1. bare Mo(110) versus bare amorphous Al2O3, initial uptake of MoCl5 after the inhibitor aniline (100 Pa; a layer with a one-molecule gap in each cell wherever it stays), precursor partial pressure 10 Pa: transition-state theory on r2SCAN+rVV10 (no better than guessing on published processes) (remark: this method missed its lab check on sticking probabilities; first steps on ideal surfaces, not a film's selectivity; one patch of a glass that a learned potential made; this approach missed its lab check on selectivity; uptake on Mo(110) may be too high; uptake on bare Al2O3 may be too high) log10 of the uptake rate on Mo(110) over that on bare Al2O3 (250 °C) 0.0, log10 of the uptake rate on Mo(110) over that on bare Al2O3 (400 °C) 0.0, log10 of the uptake rate on Mo(110) over that on bare Al2O3 (550 °C) 0.0
2. aqueous cleavage of the Ge-Si bond of Ge(OSiH3)2(SiH3)-SiH3 (a cluster model of SiGe under its native oxide) by HF, 1 M etchant, 3 more waters treated explicitly, associative channel: ωB97M-V/SMD//B3LYP-D4 (remark: this method missed its lab check) Gibbs free energy of the reactant complex relative to the separated reactants at 25 °C 26.3 kJ/mol, ΔG of the adduct intermediate with respect to the separate reactants at 25 °C 50.1 kJ/mol, Gibbs free energy of TS2 (Ge–Si bond cleavage with H transfer) relative to the separated reactants at 25 °C 155.5 kJ/mol, ΔG_PC relative to isolated reactants (T = 25 °C) -8.9 kJ/mol
3. clean α-Al2O3(0001) slab, reacted SiBr4 (split into Br3Si (on Al and O) and Br (on Al)), adsorbate coverage of 0.73 per nm²: r2SCAN on r2SCAN+rVV10 geometries (remark: other products may be lower) adsorbate-induced vacuum level shift relative to the adsorbate-free surface 0.71 eV
4. hydroxylated m-HfO2(-111) surface (OH coverage: 2.3 nm⁻² terminal, 2.3 nm⁻² bridging), band of the rock of CH3 bonded to O (6 modes per cell) at the reacting site after the step O-H* + Hf(OMe)4 → O-Hf(OMe)3* + MeOH, 1.3 nm² per periodic cell: r2SCAN+rVV10 (remark: such values missed their lab check in r2SCAN+rVV10; the product may have lower forms) ω_harm (lowest mode of the band) 1176 cm-1, harmonic wavenumber of the highest mode in the band 1199 cm-1
5. the reaction NH* + O* → OH* + N* on Si-terminated ZrSi2(021) (axes c < a < b): r2SCAN+rVV10//rev-vdW-DF2 (remark: not checked against measurements) ΔE_rxn (species adsorbed separately) 0.59 eV
6. Ta,N-codoped polar orthorhombic ZrO2 (Pca2₁) with Ta on 3.12% of cation sites and N on 1.56% of anion sites, zero external stress, single Zr31TaO63N SQS cell, lowest-lying free (unconstrained) switching path found, 32-f.u. cell: DFT-r2SCAN (remark: not checked against measurements; its saddle is one of uniform reversal) ferroelectric switching energy barrier 40.2 meV per formula unit
7. an O vacancy with added N near the interface of amorphous Al2O3 on amorphous InGaZn4O7, 1.0 Å into the amorphous InGaZn4O7 from interface 1: DFT-r2SCAN (remark: one site in one model; not checked against measurements) detachment energy of nitrogen as a free atom, with the charge state staying at 0 5.17 eV
8. SiI4 on the bare rhodium (111) surface, coverage 1.01 per nm², reacted: split into SiI (on Rh) and 3 × I (on Rh), 3 I-Si bonds opened: rev-vdW-DF2 (remark: the same calculation in r2SCAN+rVV10 missed its lab check) E_ads for reactive adsorption from the gas phase (negative if exothermic) -6.94 eV